vanadium dioxide(R), pressure: 3 GPa
functional: r²SCAN
total magnetic moment per atom: 0.33 μB per atom

AlYN2 (P4/mmm)
functional: PW91
remark: without LO-TO splitting
highest phonon wavenumber at q = 0 (without LO–TO splitting): 598 1/cm

lanthanum yttrium oxide (P3m1)
functional: PBEsol
remark: doubtful
direction-averaged hole mass mh (harmonic mean): 1.120 m_e

TiO2 (P42/mnm), on the lattice of ZrO2
functional: MACE-MPA-0 (machine-learned potential)
polycrystalline shear modulus in the Voigt-Reuss-Hill approximation: 27.38 GPa
Hill Young's modulus EH: 64.88 GPa
elastic tensor component C11: 75.25 GPa
elastic tensor component C12: -24.69 GPa
elastic tensor component C13: 67.40 GPa
elastic tensor component C33: 198.7 GPa
observed: unstrained TiO2 (phase not stated): Young's modulus = 290 GPa (ceramic); unstrained TiO2 (rutile, P42/mnm): shear modulus = 113.1 GPa